At the HSE06 level, the (100) surface of Y2ZrAs3 in I4/mmm (8.0 Å film) shows a theoretical VBM–CBM gap of 0.0 eV.
According to r2SCAN+SOC, neutral K on the Rb site in Cu3KRb2As2 in R-3m (32-atom cell, from the pure elements) has a defect formation enthalpy ΔH_f of -0.1 eV.
At the HSE06 level, Sn substituting for Ga in Y3Pd4Ga4 in C2/m (1 in 12) shows an average DOS within approximately ±0.4 eV of the Fermi level of 0.444 states/eV per atom.
According to r2SCAN+SOC, A15 Nb₃In has an average DOS within approximately ±0.4 eV of the Fermi level of 1.264 states/eV per atom.
According to PET-OMAD-S (machine-learned potential), orthorhombic Pd₁₀Au₂InBi₃ in No. 47 has a ΔH_f of -0.3 eV atom⁻¹.
According to r2SCAN, a (100)-oriented surface of monoclinic Ti₂Mo₃ in No. 12 (12.7 Å thick layer) has a surface energy γ of 2.4 J/m².
At the r2SCAN level, a (010)-cut slab of LiFePb₂O₆ (approximately 8 Å thick, indexed in the ordered unit cell, with Zr on the outermost Pb sites) shows a net magnetization of 0.3 μ_B/atom.
At the HSEsol level, tetragonal LaAg₂Al₂ in No. 129 shows a theoretical VBM–CBM gap of 0.0 eV.
At the PBEsol level, Si substituting for In in Ba4In2O in I41/amd (1 in 8) shows an average DOS within approximately ±0.4 eV of the Fermi level of 0.447 states/eV per atom.
According to GAM, a (112̄0)-oriented surface of hexagonal YScCTe in No. 186 (5.5 Å thick layer) (remark: doubtful: it includes the strain energy of another functional's geometry) has a surface energy γ of 0.8 J/m².
According to PBEsol, tetragonal YRh₂Zn₄ in No. 136 has a B_0 of 124 GPa.
At the HSEsol level, tetragonal Ga₂SiTe in No. 122 (remark: doubtful) shows a conduction-band effective mass of 0.34 m_0.